r²SCAN run on ordered Sn0.5Ge1.5Pb3 (I-4m2, tetragonal) finished: density = 7.440 g/cm³, mean distance to the nearest neighbour = 2.805 Å, lattice constant a = 4.597 Å, lattice constant c = 33.37 Å, mean distance from the Pb site to its 4 nearest neighbours = 2.869 Å
PBEsol run on MnTiSb2 (P-3m1, trigonal), 120-degree spiral spin configuration finished: density of states within about 0.4 eV of the Fermi level = 0.891 states/eV per atom, largest spin moment on one atom = 2.874 μB, energy relative to the parallel start = 89.75 meV per Mn atom
SevenNet-0 (machine-learned potential) run on Cu6MoO8 (Pm-3) (remark: without LO-TO splitting) finished: top optical phonon = 456 cm-1
HSE06 run on SrZn3Ga (I4mm, tetragonal) (remark: doubtful: it includes the strain energy of another functional's geometry) finished: energy of formation = -0.3 eV/atom
r2SCAN+rVV10 run on PdSiSe3 (C2/m, monoclinic), uniaxial strain ε = -1% along [100] finished: lattice constant a = 14.47 Å, lattice constant b = 3.582 Å, lattice constant c = 9.524 Å, density = 5.183 g/cm³, mean distance to the nearest neighbour = 2.322 Å, shortest distance from Si to its first shell of neighbours = 2.281 Å
r2SCAN-L run on ordered SnTe0.25S1.75 (P3m1, trigonal), ε_biax = +3% in the (0001) plane, all other strains zero finished: mean electron mass = 0.52 m_e
MS-B86bl run on LaMnAl6 (P4/mmm), spins alternating (110) planes finished: density of states within about 0.4 eV of the Fermi level = 0.470 states/eV per atom, largest spin moment on one atom = 2.539 μB
MACE-MPA-0 (machine-learned potential) run on Mn5Ru (Amm2, orthorhombic) finished: lowest optical phonon at the zone centre (negative if imaginary) = 99.42 cm⁻¹
rev-vdW-DF2 run on TaMo3Te8 (Imm2) finished: energy of formation = -0.3 eV/atom
rVV10 run on Cs3Au2Cl3IBr (I-4m2, tetragonal) (remark: doubtful: it includes the strain energy of another functional's geometry) finished: energy of formation = -1.3 eV/atom
evGW@r2SCAN run on Hf2ZrSnS8 (P1), at 1.5 GPa finished: computed smallest direct gap = 1.833 eV
r²SCAN run on Hg2TlAlCl4 (Cm, monoclinic) finished: hole mass (harmonic mean over directions) = 0.267 m_e
HSE06 run on Pb3ZrTiRuO9 (Amm2, orthorhombic), (100) in-plane biaxial strain of +1.2% finished: computed band gap = 0.0 eV
PET-OMat-S (machine-learned potential) run on Ni6In2SnSb (P-6m2) finished: bulk modulus = 122 GPa
HSE06 run on Nb2MoRu (Fm-3m, cubic) finished: Poisson's ratio (Hill average) = 0.290, longitudinal speed of sound in a polycrystal = 6.484 km/s, transverse speed of sound in a polycrystal = 3.526 km/s, elastic Debye temperature = 465.2 K
GW (G0W0 from r2SCAN) run on CdHg3Mg4S2Se6 (Cm), -2% uniaxial strain along [010] finished: computed smallest direct gap = 1.098 eV